[PBEsol ΔSCF on r²SCAN+rVV10 geometries] hydroxylated m-HfO2(001) slab with 7.6 bridge-bonded OH per nm² of surface, surface O atom (bonded to 2 Hf, and to Hf of the adsorbate; 0.1 Å below the adsorbate-free surface's top heavy atom; O-Hf 2.15 to 2.21 Å, O-adsorbate Hf 2.00 Å) beside the adsorbed product of the step O-H* + (O)2Hf(NEtMe)2* → (O)3Hf(NEtMe)* + HNEtMe (earlier: Hf(NEtMe)4 binds at O-H and loses NEtMe as HNEtMe, then the grafted group loses NEtMe as HNEtMe to another O-H), coverage 0.95 per nm² (remark: its lab check passed, but had no case like this; the product may have lower forms): binding energy Eb of the oxygen 1s level with respect to the vacuum level of the surface without adsorbates (calibrated to one measured line) = 535.74 eV, ΔBE(O 1s) vs. the substrate peak = 0.34 eV
[r²SCAN ΔSCF on r²SCAN+rVV10 geometries] (101)-oriented α-cristobalite SiO2 with surface concentrations of 2.4 × 10¹⁴ OSi(CH3)3/cm² and 2.4 × 10¹⁴ OH/cm², O atom (in a molecule with no bond to the surface; bonded to H and C; donating an H bond to O) of intact adsorbed CF3COOH, coverage 0.61 per nm² (remark: its lab check passed, but had no case like this; one of several forms of this termination; at best metastable, as a reacted form is lower): binding energy Eb of the oxygen 1s level with respect to the vacuum level of the surface without adsorbates (calibrated to one measured line) = 539.28 eV, ΔBE(O 1s) vs. the substrate peak = 2.01 eV, initial-state contribution to the O 1s core-level shift relative to the substrate peak = 1.73 eV, core-hole screening contribution to the O 1s BE shift relative to the substrate signal = 0.28 eV